According to ωB97M-V//ωB97X-D3(BJ), the reactant complex of the gas-phase abstraction Mo(PhEt)2 + CH3 → Mo(cyclo[C(CHCH3)CHCHCHCHCH])(PhEt) + CH4 (doublet; PhEt: ethylbenzene) (remark: not checked against measurements) has a H − H(separated reactants) at 298 K of -5.9 kJ/mol.
According to r²SCAN, the Y$_\text{Hf}$–S$_\text{O}$ center in m-hafnium dioxide (defect charge +1, O site with CN = 3, host d(O–Hf) = 2.04–2.14 Å) has an O QTAIM charge (single atom, 3.7 Å from the defect centre, higher-valued of 2 site types there) of -1.29 e, a QTAIM charge of a single Hf atom 3.7 Å away from the defect centre of 2.66 e, a QTAIM charge of a single Hf atom 4.0 Å away from the defect centre of 2.65 e, a QTAIM charge of a single O atom 4.6 Å away from the defect centre of -1.35 e, a QTAIM charge of a single O atom 4.7 Å away from the defect centre of -1.33 e and a QTAIM charge of a single O atom 5.5 Å away from the defect centre of -1.34 e.
At the rev-vdW-DF2 on r2SCAN+rVV10 geometries level, the reaction Ge-Ge + H2 → Ge-H + H-Ge of one molecule with one Ge-Ge bond in amorphous GeSe (at one 2.52 Å bond picked as typical, with the attacked Ge bonded to 4 Ge, and the leaving Ge to 2 Se and 2 Ge at angles of 85°, 114° and 120° to the bond) (remark: barely checked against measurements; a learned potential made the glass; other bonds change too; probably about 0.2 eV too low, to judge by coupled cluster on molecules; the highest of 3 saddles) shows a barrier height ΔE‡ relative to the infinitely separated molecule and glass of 1.15 eV and a ΔE‡ relative to the molecule's lowest minimum beside the bond of 0.94 eV.
At the r2SCAN ΔSCF on HSE06 geometries level, a Si atom (bonded to 1 H at 1.42 Å and 3 N at 1.76 to 1.79 Å; 2.7 Å from the defect's centre; 2.2 Å into the amorphous Si3N4 from the interface at the metal face (0001) of Al0.25Ga0.75N) at interstitial H (charge -1; 0.9 Å into the amorphous Si3N4 from the interface at the metal face (0001) of Al0.25Ga0.75N) in a stack of Si$_{3}$N$_{4}$ on polar Al$_{0.25}$Ga$_{0.75}$N surfaces (remark: atoms' shifts narrowly missed their lab check; one small model of the interface; a bond of the stack has broken; the frozen core made Si's shifts 12% too large in test molecules) shows an E$_{B}$ − ⟨E$_{B}$⟩ for Si 2p (average taken inside the amorphous Si$_{3}$N$_{4}$ without the defect) of -1.29 eV.